Formula & Case & Functional & Remark & Quadrupole coupling C_Q of ¹⁷O [MHz] \\
\hline
amorphous InGaZnO$_{4}$ with a low mass density of 5.24 g cm⁻³ & O atom (bonded to 2 In and 1 Zn at 1.97 to 2.13 Å), undefected host, quenched structure no. 7 & r2SCAN with semicore states & such values missed their lab check; a learned potential made the glass & 4.31 \\